Simulation summary

Compound & Symmetry & Case & Functional & Remark & Result \\
\hline
Ni16SnSi7O32 & P-43m & - & r2SCAN+U & - & largest site-resolved magnetic moment 1.71 μ_B; μ_0M_s 0.00 T; energy of the lowest non-ferromagnetic order relative to the ferromagnetic state -3 meV per magnetic atom \\
orthorhombic ZnSn2O5 (zinc tin oxide) & Cmcm & (100) surface plane & r²SCAN & - & surface formation energy 0.95 J m⁻² \\
trigonal CaGaAlSi (calcium gallium aluminum silicide) & P-3m1 & ion: Ga, by: vacancy, directions: 1 & r2SCAN (on a learned potential's structures, which DFT didn't relax again where its forces were small, with any size correction from that potential's own relaxations) & here with no correction for the supercell's size & activation energy for gallium migration by the vacancy mechanism along the most favourable path 0.38 eV \\
orthorhombic Ni2RhO4 (nickel rhodium oxide) & Imma & - & r²SCAN & - & atomic volume 10.2 Å3/atom \\